DFT results

[DFT (PBE)] CuGaCr2Se6 (R3), +0.5% uniaxial strain along [0001]: net magnetization = 0.44 μ_B/atom